When Tl2PbZrSe4 [C2/c, monoclinic] is calculated with r2SCAN + spin-orbit coupling (remark: The undoped crystal's own electrons and holes change the coefficient by 10 μV/K or more up to 10¹⁸ per cm³ at 900 K, and the second set's often at heavier doping and lower temperature too. Those values hang on the gap, and on giving electrons and holes the same relaxation time. r2SCAN usually makes a gap too narrow. HSE06 gives these bands a gap of 0.82 eV), the undoped Seebeck coefficient α at 300 K (scattering rate ∝ DOS) is 285 uV/K, the undoped Seebeck coefficient α at 600 K (scattering rate ∝ DOS) is 188 uV/K and the undoped Seebeck coefficient α at 900 K (scattering rate ∝ DOS) is 185 uV/K. When ZrV2O6 [Cm, monoclinic] is calculated with r2SCAN+U (remark: has imaginary modes), the largest imaginary phonon frequency is -83 1/cm, the maximum phonon frequency is 894 1/cm and the maximum ωLO(Γ) is 881 1/cm.